Calculated properties

crystal & system & theory & remark & result \\
\hline
transfer of the CH$_{3}$NC(CH$_{3}$)NCH$_{2}$ ligand from adsorbed Ni(CH$_{3}$NC(CH$_{3}$)NCH$_{2}$) to the Ni(111) surface, giving Ni* and CH$_{3}$NC(CH$_{3}$)NCH$_{2}$* & - & r2SCAN+rVV10//rev-vdW-DF2 & the same calculation in rev-vdW-DF2 missed its lab check & transition-state energy relative to the adsorbed reactant 0.32 eV \\
the aqueous equilibrium [Si(C6H6O7)(OH)2(H2O)] ⇌ [Si(C6H6O7)(OH)3]⁻ + H⁺ & ligand, in any protonation state: citrate & PBE0-D3(BJ)/SMD//B3LYP-D4 with 12 explicit outer waters & the same calculation in ωB97M-V/SMD missed its lab check; the method's mean absolute error on like measurements is 2.2 log units & −log₁₀ K$_{a}$ (T = 25 °C) 4.6 \\